{"compound": "Ru2TiGe(100)", "space_group": "#225", "method": "r²SCAN", "work function φ [eV]": 3.49}
{"compound": "Pb4Zr3TiO12", "space_group": "Pm", "method": "r2SCANh", "remark": "without LO-TO splitting", "highest-frequency Γ mode without LO–TO splitting [cm^-1]": 785}
{"compound": "CaAu2O6", "space_group": "#162", "method": "r²SCAN", "elastic shear modulus [GPa]": 47, "E-modulus [GPa]": 122}
{"compound": "Zn3AsS2", "space_group": "#44", "method": "r²SCAN", "mass per unit volume [g cm⁻³]": 4.57, "energy relative to competing phases [meV per atom]": 119, "atomisation energy per atom [eV/atom]": 2.79, "total density of states (TDOS) at EF [per eV per atom]": 0.27}